DFT results

Compound, System, Method, Remark, Result
bare W(110), "Ru atom (bonded to 5 C, and to 2 W of the surface) of intact adsorbed tricarbonyl(1,3-cyclohexadiene)ruthenium, coverage 0.88 per nm²", r2SCAN ΔSCF on r2SCAN+rVV10 geometries, "not checked against measurements; partly dissociated, with a bond stretched by over 18%; less sure for a transition metal in a compound", "core-level Ru 3d5/2 binding-energy shift (relative to Ru bonded to 7 C in gaseous Ru(chd)(CO)3, after adding the adsorbate-free surface's work function) -2.29 eV; initial-state part of the Ru 3d5/2 shift (relative to Ru bonded to 7 C in gaseous Ru(chd)(CO)3, after adding the adsorbate-free surface's work function) 0.21 eV; final-state (screening) part of the Ru 3d5/2 shift (relative to Ru bonded to 7 C in gaseous Ru(chd)(CO)3, after adding the adsorbate-free surface's work function) -2.50 eV"
bare Mo(110), "Ru atom (bonded to 6 C, and to 4 Mo of the surface) of intact adsorbed RuCp2, coverage 0.89 per nm²", RPBE ΔSCF on r2SCAN+rVV10 geometries, "not checked against measurements; partly dissociated, with a bond stretched by over 18%; less sure for a transition metal in a compound", "core-level Ru 3d5/2 binding-energy shift (relative to Ru bonded to 10 C in gaseous RuCp2, after adding the adsorbate-free surface's work function) -1.45 eV"